Hg3ZnSeSTe2 (Amm2) | WC | energy of mixing ΔE_mix (reference states: Hg3ZnSe2Te2 and Hg3ZnS2Te2, both in space group Amm2): -3.567 meV per atom